Relaxed structures from a DFT study of Ti on Si's site at the C core of the Lomer edge dislocation in SiC (F-43m)

They can include metastable forms and reference structures, such as a clean host or a free molecule. Learned potentials proposed many of the starting structures, and made any amorphous part.

The defect in the dipole's cell (C280Si279Ti, charge -2), relaxed in r2SCAN:
560
Lattice="15.3561 -15.482 -1.5404 15.3562 15.482 1.5401 0 0 12.3218" pbc="T T T"
Si 15.323 -13.817 0
C 16.975 -12.724 0.001
C 13.925 -12.648 0
Si 15.752 -9.397 0.001
Si 18.832 -9.445 0.001
Si 12.74 -9.321 0
Si 9.729 -9.21 0
C 20.432 -8.359 0.001
C 14.278 -8.267 0
C 17.316 -8.307 0.001
C 8.187 -8.197 0
C 11.271 -8.21 0
Si 6.651 -5.163 0
Si 9.729 -5.162 0
Si 12.738 -5.072 0
Si 15.735 -4.991 0.001
Si 18.822 -4.953 0.002
Si 21.958 -4.9 0
Si 25.127 -4.9 -0.003
C 8.189 -4.179 0
C 5.18 -4.06 0
C 11.198 -4.06 0
C 14.165 -3.908 0.001
C 17.214 -3.863 0.001
C 20.335 -3.795 0.004
C 23.545 -3.762 -0.041
C 26.756 -3.792 0
Si 7.042 -1.039 0
Si 9.341 -1.039 -0.001
Si 4.184 -0.676 0.001
Si 12.201 -0.677 0
Si 1.134 -0.581 0
Si 15.248 -0.584 0
Si 18.343 -0.517 0.001
Si 28.748 -0.512 -0.001
Si 21.506 -0.355 0.003
Si 25.581 -0.346 -0.002
C 15.079 -14.902 1.541
Si 14.08 -11.562 1.542
Si 17.129 -11.631 1.542
C 18.762 -10.563 1.542
C 15.668 -10.489 1.542
C 12.679 -10.376 1.541
Si 8.188 -7.185 1.541
Si 11.274 -7.188 1.54
Si 14.29 -7.196 1.541
Si 17.328 -7.192 1.542
Si 20.434 -7.207 1.542
Si 23.543 -7.212 1.541
C 6.641 -6.178 1.541
C 9.735 -6.178 1.54
C 12.778 -6.12 1.54
C 15.789 -6.085 1.541
C 18.867 -6.079 1.542
C 21.985 -6.048 1.542
Si 8.191 -3.175 1.54
Si 5.255 -3.017 1.541
Si 11.127 -3.016 1.54
Si 14.039 -2.82 1.541
Si 17.082 -2.756 1.541
Si 20.219 -2.654 1.545
Si 26.871 -2.656 1.539
Ti 23.554 -2.45 1.535
C 9.605 -2.05 1.54
C 6.775 -2.05 1.54
C 3.937 -1.758 1.541
C 12.445 -1.759 1.54
C 15.458 -1.67 1.541
C 18.533 -1.611 1.54
C 28.563 -1.607 1.541
C 21.643 -1.423 1.545
C 25.456 -1.414 1.539
Si 6.242 1.437 1.541
Si 10.142 1.436 1.539
Si 3.055 1.599 1.541
Si 13.324 1.6 1.539
Si 16.408 1.666 1.54
Si 19.422 1.765 1.541
Si 27.661 1.766 1.54
Si 22.252 2.081 1.542
Si 24.831 2.083 1.54
C 8.187 2.408 1.54
C 4.784 2.654 1.542
C 11.594 2.656 1.537
C 14.758 2.76 1.538
C 17.807 2.835 1.539
C 20.698 3.046 1.541
C 26.388 3.047 1.54
C 23.542 3.32 1.541
Si 6.623 5.942 1.541
Si 9.752 5.942 1.539
Si 12.9 6.037 1.538
Si 15.978 6.084 1.539
Si 18.99 6.159 1.541
Si 22.001 6.271 1.541
C 8.188 7.105 1.54
C 11.3 7.125 1.539
C 14.416 7.178 1.539
C 17.453 7.217 1.54
C 20.46 7.273 1.541
Si 18.997 10.409 1.54
Si 12.911 10.53 1.539
Si 16 10.491 1.54
C 14.522 11.622 1.54
C 17.57 11.575 1.54
Si 15.321 -13.817 3.082
C 16.974 -12.724 3.082
C 13.924 -12.647 3.083
Si 15.752 -9.397 3.082
Si 18.831 -9.445 3.082
Si 12.74 -9.321 3.081
Si 9.729 -9.21 3.081
C 20.432 -8.359 3.082
C 14.278 -8.266 3.081
C 17.316 -8.307 3.082
C 8.187 -8.197 3.081
C 11.271 -8.21 3.081
Si 6.65 -5.163 3.081
Si 9.728 -5.162 3.081
Si 12.738 -5.072 3.081
Si 15.735 -4.99 3.082
Si 18.821 -4.953 3.083
Si 21.957 -4.898 3.086
Si 25.123 -4.899 3.082
C 8.189 -4.179 3.08
C 5.18 -4.06 3.081
C 11.198 -4.06 3.08
C 14.165 -3.908 3.081
C 17.213 -3.862 3.081
C 20.333 -3.795 3.082
C 23.533 -3.758 3.122
C 26.753 -3.792 3.078
Si 7.042 -1.039 3.08
Si 9.341 -1.039 3.08
Si 4.184 -0.676 3.081
Si 12.201 -0.677 3.08
Si 1.134 -0.581 3.081
Si 15.248 -0.584 3.081
Si 18.343 -0.517 3.081
Si 28.748 -0.512 3.081
Si 21.505 -0.356 3.082
Si 25.58 -0.347 3.082
C 5.901 0.376 3.081
C 10.479 0.377 3.079
C 2.805 0.516 3.082
C 13.575 0.517 3.079
C 16.656 0.581 3.08
C 19.736 0.69 3.088
C 27.352 0.69 3.089
C 22.719 1.062 3.081
C 24.367 1.064 3.079
Si 8.189 3.579 3.08
Si 4.912 3.762 3.082
Si 11.467 3.762 3.078
Si 14.603 3.85 3.079
Si 17.649 3.917 3.081
Si 20.605 4.095 3.082
Si 26.479 4.098 3.081
Si 23.542 4.283 3.081
C 6.597 4.78 3.081
C 9.777 4.78 3.079
C 12.969 4.921 3.078
C 16.062 4.995 3.079
C 19.051 5.106 3.081
C 22.011 5.267 3.081
C 25.073 5.267 3.081
Si 11.297 8.274 3.08
Si 14.404 8.288 3.079
Si 17.443 8.284 3.08
Si 20.458 8.293 3.081
C 9.748 9.434 3.08
C 12.865 9.406 3.079
C 15.944 9.399 3.08
C 18.954 9.363 3.081
Si 14.654 12.724 3.081
Si 17.699 12.661 3.081
C 16.281 13.814 3.081
C 15.071 -14.904 4.621
Si 14.079 -11.562 4.623
Si 17.128 -11.631 4.622
C 18.762 -10.563 4.623
C 15.668 -10.489 4.622
C 12.678 -10.376 4.621
Si 8.188 -7.185 4.621
Si 11.274 -7.188 4.621
Si 14.29 -7.196 4.621
Si 17.329 -7.192 4.623
Si 20.434 -7.209 4.624
Si 23.542 -7.211 4.622
C 6.641 -6.178 4.621
C 9.735 -6.178 4.621
C 12.779 -6.12 4.621
C 15.789 -6.085 4.622
C 18.868 -6.08 4.623
C 21.983 -6.052 4.626
Si 8.19 -3.175 4.621
Si 5.253 -3.017 4.621
Si 11.129 -3.016 4.62
Si 14.045 -2.82 4.621
Si 17.097 -2.756 4.621
Si 20.251 -2.666 4.621
Si 26.832 -2.667 4.618
Si 23.531 -2.531 4.614
C 6.774 -2.05 4.621
C 9.606 -2.05 4.62
C 3.933 -1.759 4.621
C 12.449 -1.759 4.62
C 15.468 -1.671 4.621
C 18.561 -1.612 4.62
C 28.532 -1.61 4.619
C 21.763 -1.479 4.621
C 25.325 -1.475 4.615
Si 6.241 1.437 4.621
Si 10.143 1.435 4.62
Si 3.054 1.599 4.622
Si 13.325 1.6 4.619
Si 16.41 1.665 4.621
Si 19.423 1.765 4.625
Si 27.66 1.765 4.625
Si 22.251 2.079 4.621
Si 24.832 2.081 4.62
C 8.187 2.408 4.62
C 4.784 2.654 4.622
C 11.595 2.656 4.618
C 14.759 2.76 4.619
C 17.807 2.835 4.622
C 20.699 3.047 4.623
C 26.387 3.047 4.621
C 23.542 3.319 4.621
Si 6.623 5.943 4.622
Si 9.752 5.942 4.62
Si 12.9 6.037 4.619
Si 15.978 6.084 4.62
Si 18.99 6.16 4.621
Si 22.001 6.271 4.622
C 8.188 7.105 4.621
C 11.3 7.125 4.62
C 14.416 7.178 4.62
C 17.453 7.217 4.621
C 20.46 7.273 4.621
Si 18.997 10.409 4.621
Si 12.91 10.53 4.62
Si 16 10.491 4.621
C 14.521 11.622 4.621
C 17.57 11.575 4.621
Si 15.318 -13.819 6.161
C 13.92 -12.651 6.161
C 16.972 -12.725 6.162
Si 15.753 -9.396 6.162
Si 18.832 -9.444 6.163
Si 12.74 -9.32 6.161
Si 9.729 -9.21 6.161
C 20.432 -8.358 6.164
C 14.278 -8.266 6.162
C 17.316 -8.307 6.163
C 8.187 -8.197 6.161
C 11.271 -8.21 6.161
Si 6.65 -5.163 6.161
Si 9.729 -5.162 6.161
Si 12.74 -5.072 6.161
Si 15.738 -4.99 6.162
Si 18.825 -4.952 6.162
Si 21.965 -4.888 6.16
Si 25.118 -4.885 6.16
C 8.189 -4.178 6.161
C 5.179 -4.06 6.161
C 11.199 -4.06 6.161
C 14.168 -3.908 6.161
C 17.219 -3.862 6.162
C 20.341 -3.795 6.162
C 26.748 -3.791 6.16
C 23.544 -3.693 6.162
Si 7.041 -1.039 6.161
Si 9.341 -1.039 6.16
Si 4.181 -0.676 6.162
Si 12.204 -0.677 6.16
Si 1.128 -0.583 6.161
Si 15.254 -0.585 6.161
Si 18.355 -0.521 6.161
Si 28.734 -0.516 6.161
Si 21.545 -0.373 6.162
Si 25.537 -0.369 6.16
C 5.9 0.376 6.162
C 10.48 0.376 6.16
C 2.802 0.515 6.162
C 13.578 0.516 6.159
C 16.663 0.578 6.16
C 19.755 0.677 6.161
C 27.333 0.677 6.162
C 22.722 1.065 6.162
C 24.362 1.066 6.161
Si 8.189 3.579 6.161
Si 4.912 3.762 6.163
Si 11.467 3.762 6.159
Si 14.604 3.85 6.16
Si 17.65 3.917 6.162
Si 20.605 4.095 6.162
Si 26.479 4.098 6.161
Si 23.542 4.283 6.162
C 6.597 4.781 6.162
C 9.778 4.78 6.16
C 12.969 4.921 6.159
C 16.062 4.995 6.16
C 19.051 5.107 6.162
C 22.012 5.267 6.162
C 25.073 5.267 6.161
Si 11.297 8.274 6.162
Si 14.403 8.289 6.16
Si 17.442 8.284 6.161
Si 20.458 8.293 6.162
C 9.748 9.435 6.165
C 12.864 9.406 6.16
C 15.944 9.399 6.161
C 18.954 9.363 6.161
Si 14.637 12.724 6.16
Si 17.692 12.661 6.161
C 16.27 13.813 6.161
C 15.071 -14.904 7.702
Si 14.079 -11.562 7.7
Si 17.128 -11.631 7.702
C 18.762 -10.564 7.703
C 15.668 -10.489 7.701
C 12.679 -10.376 7.701
Si 8.188 -7.185 7.702
Si 11.275 -7.188 7.701
Si 14.291 -7.196 7.702
Si 17.33 -7.191 7.703
Si 20.437 -7.203 7.703
Si 23.544 -7.207 7.701
C 6.641 -6.178 7.702
C 9.735 -6.178 7.701
C 12.779 -6.12 7.701
C 15.79 -6.084 7.702
C 18.869 -6.078 7.703
C 21.99 -6.039 7.702
Si 8.19 -3.175 7.701
Si 5.252 -3.017 7.702
Si 11.129 -3.016 7.701
Si 14.046 -2.82 7.702
Si 17.1 -2.756 7.703
Si 20.256 -2.666 7.703
Si 26.829 -2.667 7.701
Si 23.539 -2.53 7.702
C 6.774 -2.05 7.701
C 9.606 -2.05 7.701
C 3.932 -1.759 7.702
C 12.45 -1.76 7.701
C 15.47 -1.672 7.701
C 18.565 -1.614 7.702
C 28.528 -1.611 7.701
C 21.775 -1.482 7.703
C 25.315 -1.479 7.701
Si 6.24 1.436 7.702
Si 10.144 1.435 7.7
Si 3.053 1.598 7.702
Si 13.327 1.599 7.699
Si 16.413 1.663 7.701
Si 19.43 1.759 7.702
Si 27.653 1.759 7.701
Si 22.251 2.08 7.703
Si 24.832 2.081 7.701
C 8.187 2.408 7.7
C 4.783 2.653 7.702
C 11.596 2.655 7.698
C 14.761 2.759 7.699
C 17.811 2.832 7.7
C 20.699 3.046 7.702
C 26.387 3.047 7.701
C 23.542 3.319 7.702
Si 6.624 5.943 7.703
Si 9.752 5.942 7.701
Si 12.9 6.037 7.7
Si 15.978 6.085 7.7
Si 18.99 6.16 7.702
Si 22.001 6.272 7.702
C 8.189 7.106 7.702
C 11.299 7.126 7.701
C 14.415 7.179 7.7
C 17.453 7.217 7.701
C 20.46 7.273 7.702
Si 18.996 10.409 7.701
Si 12.907 10.531 7.7
Si 15.997 10.492 7.701
C 14.516 11.623 7.701
C 17.568 11.576 7.701
Si 15.321 -13.817 9.241
C 16.974 -12.724 9.242
C 13.925 -12.647 9.24
Si 15.753 -9.397 9.242
Si 18.832 -9.444 9.242
Si 12.74 -9.321 9.241
Si 9.729 -9.21 9.242
C 20.433 -8.358 9.241
C 14.278 -8.266 9.242
C 17.317 -8.307 9.242
C 8.187 -8.197 9.242
C 11.271 -8.21 9.241
Si 6.65 -5.163 9.242
Si 9.729 -5.162 9.241
Si 12.74 -5.072 9.242
Si 15.738 -4.99 9.243
Si 18.825 -4.952 9.244
Si 21.964 -4.887 9.245
Si 25.118 -4.886 9.243
C 8.189 -4.178 9.241
C 5.179 -4.06 9.242
C 11.199 -4.06 9.241
C 14.168 -3.908 9.242
C 17.218 -3.862 9.243
C 20.341 -3.794 9.244
C 26.748 -3.791 9.241
C 23.543 -3.692 9.242
Si 7.041 -1.039 9.241
Si 9.341 -1.039 9.241
Si 4.181 -0.676 9.242
Si 12.204 -0.677 9.241
Si 1.128 -0.583 9.242
Si 15.254 -0.585 9.242
Si 18.355 -0.521 9.243
Si 28.734 -0.516 9.242
Si 21.545 -0.373 9.244
Si 25.538 -0.369 9.242
C 5.9 0.376 9.242
C 10.48 0.376 9.24
C 2.802 0.515 9.242
C 13.578 0.516 9.239
C 16.663 0.578 9.241
C 19.755 0.677 9.241
C 27.333 0.678 9.241
C 22.723 1.065 9.243
C 24.363 1.066 9.242
Si 8.189 3.578 9.241
Si 4.912 3.761 9.242
Si 11.467 3.761 9.239
Si 14.604 3.849 9.239
Si 17.65 3.917 9.24
Si 20.605 4.095 9.242
Si 26.479 4.098 9.241
Si 23.542 4.283 9.242
C 6.597 4.78 9.242
C 9.778 4.78 9.24
C 12.969 4.921 9.239
C 16.063 4.995 9.239
C 19.051 5.107 9.242
C 22.012 5.267 9.242
C 25.073 5.267 9.242
Si 11.294 8.279 9.24
Si 14.402 8.289 9.24
Si 17.442 8.285 9.241
Si 20.458 8.293 9.242
C 9.743 9.445 9.241
C 12.863 9.407 9.241
C 15.943 9.4 9.241
C 18.953 9.363 9.242
Si 14.634 12.724 9.241
Si 17.691 12.661 9.241
C 16.268 13.812 9.242
C 15.079 -14.902 10.782
Si 14.08 -11.562 10.781
Si 17.129 -11.631 10.782
C 18.763 -10.563 10.783
C 15.669 -10.489 10.782
C 12.679 -10.376 10.782
Si 8.188 -7.185 10.782
Si 11.274 -7.188 10.782
Si 14.29 -7.196 10.782
Si 17.329 -7.192 10.783
Si 20.434 -7.208 10.781
Si 23.544 -7.211 10.781
C 6.641 -6.178 10.782
C 9.735 -6.178 10.781
C 12.779 -6.12 10.782
C 15.789 -6.085 10.782
C 18.868 -6.079 10.783
C 21.983 -6.05 10.779
Si 8.191 -3.175 10.782
Si 5.253 -3.017 10.782
Si 11.129 -3.016 10.781
Si 14.045 -2.82 10.782
Si 17.098 -2.756 10.784
Si 20.252 -2.666 10.786
Si 26.833 -2.667 10.783
Si 23.537 -2.529 10.788
C 6.774 -2.05 10.781
C 9.606 -2.05 10.781
C 3.933 -1.759 10.782
C 12.449 -1.76 10.781
C 15.468 -1.671 10.782
C 18.562 -1.613 10.784
C 28.533 -1.609 10.783
C 21.765 -1.478 10.787
C 25.327 -1.474 10.786
Si 6.241 1.436 10.782
Si 10.143 1.435 10.78
Si 3.054 1.599 10.782
Si 13.325 1.6 10.78
Si 16.41 1.665 10.781
Si 19.423 1.765 10.778
Si 27.661 1.766 10.777
Si 22.251 2.079 10.784
Si 24.832 2.082 10.782
C 8.187 2.408 10.781
C 4.784 2.654 10.783
C 11.595 2.655 10.779
C 14.759 2.759 10.779
C 17.807 2.835 10.778
C 20.699 3.046 10.782
C 26.388 3.047 10.781
C 23.542 3.319 10.782
Si 6.624 5.943 10.782
Si 9.752 5.942 10.78
Si 12.9 6.037 10.779
Si 15.978 6.084 10.78
Si 18.99 6.16 10.782
Si 22.001 6.271 10.782
C 8.188 7.106 10.781
C 11.3 7.125 10.779
C 14.415 7.178 10.78
C 17.453 7.217 10.781
C 20.46 7.273 10.782
Si 18.996 10.409 10.782
Si 12.907 10.531 10.781
Si 15.997 10.492 10.781
C 14.517 11.623 10.782
C 17.568 11.575 10.782
C 5.901 0.376 12.323
C 10.479 0.376 12.321
C 2.806 0.516 12.323
C 13.575 0.517 12.32
C 16.656 0.581 12.321
C 19.737 0.689 12.314
C 27.352 0.691 12.314
C 22.72 1.062 12.325
C 24.368 1.065 12.323
Si 8.189 3.579 12.321
Si 4.912 3.762 12.323
Si 11.467 3.762 12.319
Si 14.603 3.85 12.32
Si 17.649 3.917 12.32
Si 20.605 4.095 12.322
Si 26.48 4.098 12.321
Si 23.542 4.283 12.322
C 6.597 4.781 12.322
C 9.777 4.781 12.32
C 12.969 4.922 12.319
C 16.062 4.995 12.32
C 19.051 5.106 12.322
C 22.011 5.267 12.322
C 25.074 5.267 12.322
Si 11.298 8.273 12.319
Si 14.404 8.288 12.32
Si 17.442 8.284 12.321
Si 20.458 8.293 12.322
C 9.75 9.433 12.317
C 12.865 9.405 12.321
C 15.944 9.399 12.321
C 18.954 9.363 12.322
Si 14.637 12.724 12.322
Si 17.693 12.661 12.322
C 16.271 13.813 12.322
